Simulation summary

otherwise Cl-covered Si(001)-2×1, band of the symmetric As-Cl stretch of Cl bonded to As (one mode per cell) at the reacting site after the step AsCl3(g) → AsCl2* + Cl* (at the two atoms of one dimer (bare Si and bare Si)), 2.4 nm² cell | PBEsol (remark: the product may have lower forms) | harmonic wavenumber 391 cm-1
α-cristobalite SiO2(101) with 4.9 single silanols per nm², band of the Si-O stretch of OH bonded to Si (mixed with the motion of the slab's own bonds; the lower in wavenumber of 2 such; one mode per cell) at the reacting site after the step O-H* + HfCl4 → O-HfCl3* + HCl, 1.6 nm² cell | r2SCAN+rVV10 (remark: such values missed their lab check in r2SCAN+rVV10; the product may have lower forms) | harmonic wavenumber 928 cm-1 | harmonic wavenumber with D in place of H 908 cm-1